DFT results

PBEsol ΔSCF on r²SCAN+rVV10 geometries gives an O atom (bonded to C and Si, and to Si of the surface; O-C 1.44 Å, O-Si 1.92 Å, O-surface Si 1.75 Å) of intact adsorbed Si(nPr)(OMe)3 on dried non-crystalline SiO2 with strained, surface-exposed Si and free OH at an areal density of 1.4 nm⁻² (coverage 0.69 per nm²) (remark: not checked against measurements; one small patch, and a learned potential made the glass; the surface is metastable, as it has a lower form) a core-level O 1s binding-energy shift (relative to O bonded to C and Si in gaseous Si(nPr)(OMe)3, 1.42 and 1.64 Å from its heavy neighbours) of 1.54 eV.

r²SCAN ΔSCF on HSE06 geometries gives an O atom (bonded to 1 H at 0.97 Å and 2 Hf at 2.15 to 2.18 Å; bonded to the added H; 0.1 Å into the amorphous InGa3Zn2O8 from the interface) at an O vacancy with added 2 H (charge +4; 1.0 Å into the amorphous HfO2 from the interface) in a stack of bilayer of a-HfO2 on top of a-InGa3Zn2O8 (remark: atoms' shifts narrowly missed their lab check; one small model of the interface; includes a wider rearrangement of the stack; the passivant doesn't stay bonded at the defect) a core-level O 1s binding-energy shift (relative to the mean line inside the amorphous InGa3Zn2O8 without the defect) of 1.62 eV.